Computed values

- LaAg6Zn6 (Immm): r2SCAN meta-GGA per-atom electron population of the occupied La(5d) states 2.8, band center ε_5d − EF of occupied La states -2.21 eV, per-atom electron population of the occupied La(4f) states 0.2, band center ε_4f − EF of occupied La states -2.20 eV, per-atom electron population of the occupied Ag(4d) states 9.8, band center ε_4d − EF of occupied Ag states -5.09 eV
- C10H13BiCl2O2 (P-1): r²SCAN+rVV10 effective hole mass along a direction 8° from the a axis 2.3 m₀, hole effective mass at 21° from the b axis 4.6 m₀, effective hole mass along the ab-plane normal 19 m₀
- Mg2Sb (I4/mmm): r2SCAN meta-GGA ⟨q_Bader⟩(Mg) 1.32 e, ⟨q_Bader⟩(Sb) -2.64 e
- TaNbVMo (F-43m): r2SCAN meta-GGA magnetic moment per atom 0.00 μB/atom
- Ba2Pd2Au15 (R-3m): r2SCAN meta-GGA average Bader volume of Ba 24.1 Å3, average Bader volume of Pd 17.9 Å3, average Bader volume of Au 19.8 Å3
- TaNbRhAu (P4mm): r2SCAN meta-GGA absorptive part of the interband relative permittivity at 0.5 eV 47, absorptive part of the interband relative permittivity at 0.75 eV 42, absorptive part of the interband relative permittivity at 1 eV 38, absorptive part of the interband relative permittivity at 1.25 eV 32, absorptive part of the interband relative permittivity at 1.5 eV 23, absorptive part of the interband relative permittivity at 2 eV 24
- Mn3O(SeO3)3 (C2/m): r²SCAN+U nearest-neighbour bond length d(Se–O) 1.68 angstrom, nearest-neighbour bond length d(Mn–O) 1.86 angstrom
- CaSc2ZrO6 (R3): r2SCAN meta-GGA pressure coefficient of the band gap dE_g/dP 15.7 meV/GPa, calculated band gap volume deformation potential -2.50 eV, calculated derivative of the smallest direct gap with respect to ln V -2.64 eV, B 159 GPa
- ScPt6Cu (P4/mmm): r2SCAN meta-GGA absolute value of the nuclear quadrupole coupling constant of copper 3.35 MHz, Cu NQR frequency ν_NQR (highest line) 1.68 MHz
- VMn3Ir4 (Pmmm): r2SCAN meta-GGA ⟨q_Bader⟩(V) 1.33 e, ⟨q_Bader⟩(Mn) 0.85 e, ⟨q_Bader⟩(Ir) -0.97 e
- Y4C2SbS (P-6m2): r2SCAN meta-GGA plasma energy 3.13 eV, rms electron group velocity at EF 7.08 ×10⁵ m/s, product of resistivity and mean free path 41.4 ×10⁻¹⁶ Ω m², smallest intraband plasma frequency 0.64 eV, maximum Drude plasma frequency 3.81 eV, ρλ product along the best axis 28.7 ×10⁻¹⁶ Ω m²
- Ca2Rh3CuGe4 (P-4m2): r2SCAN meta-GGA plasma energy 4.34 eV, rms electron group velocity at EF 4.79 ×10⁵ m/s, product of resistivity and mean free path 13.2 ×10⁻¹⁶ Ω m², smallest intraband plasma frequency 2.99 eV, maximum Drude plasma frequency 4.88 eV, ρλ product along the best axis 10.4 ×10⁻¹⁶ Ω m²